First-principles data

Q: What does r2SCAN give for O substituting for F in alpha-KHF2 (I4/mcm) (1 in 16)?
A: The lattice constant a is 5.615 angstrom, the c lattice constant is 6.782 angstrom, the average distance from the dopant site to its nearest neighbor is 1.058 angstrom and the ΔV_atom/V_atom is 0.806 %.

Q: What does r2SCAN give for a gallium dopant on a silicon site (GaSi) (site 4 of 4) in SnSi4C3Ge2 (P3m1, #156) (25% Ga substitution)?
A: The lattice constant a is 3.482 angstrom, the c lattice constant is 15.06 angstrom, the average distance from the dopant site to its 3 nearest neighbors is 2.071 angstrom and the ΔV_atom/V_atom is 2.685 %.

Task: estimate the PBEsol result for a phosphorus dopant on a nitrogen site (PN) in rocksalt ZrN (Fm-3m, #225) (1 in every 16 substituted).
Answer: lattice constant a 4.604 angstrom, average distance from the dopant site to its 6 nearest neighbors 2.433 angstrom and ΔV_atom/V_atom 3.267 %

Q: What does PBEsol give for a zinc dopant on a gallium site (ZnGa) in CuPt-ordered In0.5Ga0.5Sb (R3m, #160) (1 in every 7 substituted)?
A: The lattice constant a is 4.441 angstrom, the c lattice constant is 21.97 angstrom, the average distance from the dopant site to its 4 nearest neighbors is 2.639 angstrom and the ΔV_atom/V_atom is -1.166 %.